* Ge solute occupying a host-atom site in the Σ5 (210)/[001] symmetric tilt GB of fcc Cu, boundary area 0.14 nm² per germanium atom, laterally clamped tension normal to the boundary at 0 K, bicrystal with 30 sites, least width 3.6 Å, boundary spacing 12 Å, clean bicrystal length as gauge length, tension counted positive: r²SCAN σ<sub>nn</sub>(ε = 0%) -3.8 GPa, σ<sub>nn</sub>(ε = 3%) 2.3 GPa, σ<sub>nn</sub>(ε = 6%) 7.5 GPa, σ<sub>nn</sub>(ε = 9%) 11.5 GPa, σ<sub>nn</sub>(ε = 12%) 13.8 GPa, σ<sub>nn</sub>(ε = 13.5%) 13.8 GPa
* InIrLi<sub>2</sub> [F-43m]: GGA-PBEsol (remark: not checked against measurements) squared Drude plasma energy 36.8 eV²
* gaseous ZrF3(NH2), name: amidotrifluorozirconium: binary-encounter-Bethe (BEB) theory on Hartree-Fock orbitals with an ωB97M-V threshold (remark: not checked against measurements; Hartree-Fock's electronic state may differ from DFT's) total EI cross section (12 eV) 0.145 Å², total EI cross section (15 eV) 0.449 Å², total EI cross section (20 eV) 1.52 Å², total EI cross section (30 eV) 4.12 Å², total EI cross section (50 eV) 6.82 Å², total EI cross section (70 eV) 7.98 Å²
* perovskite BaTiO3 with 6 Ca for Ba in 8 formula units, one quasi-random cell, stress-free, space group P42mc: r2SCAN+rVV10 (remark: not checked against measurements) maximum O displacement from the ideal position 0.40 angstrom
* C out-diffusion at the Al/Ni-terminated NiAl(110) surface, 1.4 C atoms/nm², from the most stable subsurface site within 2.15 Å of the surface to the most stable surface site: r2SCAN+rVV10 on rescaled rev-vdW-DF2 geometries (remark: not checked against measurements) overall energy barrier without zero-point correction 0.04 eV
* F on O's site in amorphous In-Ga-Zn oxide (In:Ga:Zn = 4:2:3), at an O site originally bonded to In at 2.05 Å, In at 2.10 Å, In at 2.11 Å, Fermi level at the conduction band minimum, against ½F2 and ½O2: r²SCAN (remark: a learned potential made the glass; not checked against measurements; one site in one model; in a larger cell the conduction band may take its electrons) formation energy of the defect in the -1 charge state 0.43 eV
* orthorhombic Pca2_1 HfO<sub>2</sub> with La and Ce on 6.25% and 3.12% of the cation sites and compensating V_O on 1.56% of the O sites, 0 GPa, one Hf<sub>29</sub>La<sub>2</sub>CeO<sub>63</sub> quasirandom supercell, lowest of the unconstrained ferroelectric switching paths found, 32 formula units: HSE06 on r2SCAN+rVV10 geometries (remark: the saddle is unconfirmed) calculated E<sub>gap</sub> (at the transition state) 3.95 eV
* 3C-SiC [F-43m], Ba on Si's site, charge +2, 4 unpaired electrons, no free-carrier scattering, 1e20 defects/cm³: r2SCAN + T-matrix and Boltzmann transport (remark: this method missed its lab check on dopants that give free carriers; the defect's scattering is probably a little low; leaves out scattering by the defect's spin or reorientation) average rate of phonon scattering by defects at 2 THz from bond-stiffness changes alone 0.73 ns⁻¹, average rate of phonon scattering by defects at 3 THz from bond-stiffness changes alone 4.7 ns⁻¹, average rate of phonon scattering by defects at 4 THz from bond-stiffness changes alone 24 ns⁻¹, average rate of phonon scattering by defects at 6 THz from bond-stiffness changes alone 350 ns⁻¹, average rate of phonon scattering by defects at 8 THz from bond-stiffness changes alone 150 ns⁻¹, average rate of phonon scattering by defects at 12 THz from bond-stiffness changes alone 81 ns⁻¹